* ordered Sc0.25Ga0.25Al0.5N [No. 6], -0.8% biaxial strain in the (001) plane: DFT (PBE) electron effective mass 0.31 electron masses
* ordered Cs0.5K0.5I [No. 164]: DFT (PBE) electron effective mass 0.35 electron masses
* CaH2GeO4 [No. 122]: vdW-DF-cx electron effective mass 0.43 electron masses
* Sc3GaO6 [No. 146], -1.5% biaxial strain in the (11-20) plane: revTPSS (remark: doubtful) electron effective mass 1.79 electron masses
* SiC3 [No. 44], +3% uniaxial strain along [100], other dimensions held: GFN1-xTB (tight binding) electron effective mass 0.73 electron masses
* PbZrO3 [P4mm], +3.6% biaxial strain in the (100) plane, other dimensions held: r2SCAN meta-GGA electron effective mass 0.37 electron masses
* TaSbO5 [Cmcm]: DFT (PBE) electron effective mass 0.43 electron masses
* ordered Hg0.5Zn0.5SnO3 [No. 146], -1.2% biaxial strain in the (0001) plane: DFT (PBE) electron effective mass 0.14 electron masses
* ordered Cd0.2Zn0.8Te [No. 160]: DFT (PBEsol) electron effective mass 0.08 electron masses
* PbMgSeTe [P3m1], at 1.5 GPa: DFT-LDA electron effective mass 0.35 electron masses
* bismuth niobate [No. 65]: rSCAN electron effective mass 0.60 electron masses
* ScPb2TaO6 [No. 25]: r2SCAN meta-GGA electron effective mass 0.33 electron masses
* Sc2AlN3 [No. 12], -4.5% uniaxial strain along [100], other dimensions held: DFT (PBE) (remark: doubtful: the gap is so narrow that the bands may be inverted) electron effective mass 0.25 electron masses
* Cs2NaAuCl6 [No. 139]: PBE+D3(BJ) electron effective mass 1.43 electron masses
* Li8SrMgB4O12 [No. 10]: PBE+D3(BJ) electron effective mass 0.58 electron masses
* Hf2SnS3Se3, sheet, +3% biaxial strain in its plane: DFT (PBEsol) electron effective mass 0.43 electron masses
* Ba3Pb2O7 [No. 69], on the lattice of Ba3Ti2O7: DFT (PBEsol) electron effective mass 0.34 electron masses
* ordered Hf0.4Zr0.6O2 [No. 166], +3% biaxial strain in the (11-20) plane, other dimensions held: DFT (PBE) electron effective mass 0.99 electron masses
* MgZn4S4Se [R3m], +0.75% biaxial strain in the (10-10) plane: DFT (PBEsol) electron effective mass 0.16 electron masses
* Sc2GeSiO7 [No. 8], +1.6% biaxial strain in the (010) plane: DFT (PBEsol) electron effective mass 2.40 electron masses
* AlGa3P4 [P-43m]: DFT (PBE) electron effective mass 0.19 electron masses
* Ga3ScO6 [Cm], -1.2% biaxial strain in the (001) plane: DFT (PBEsol) electron effective mass 0.31 electron masses
* ordered Sc0.5Ga0.5N [No. 166]: DFT-LDA electron effective mass 0.49 electron masses
* Ge3Sc2Se3Te3 [No. 12]: r2SCAN meta-GGA electron effective mass 0.61 electron masses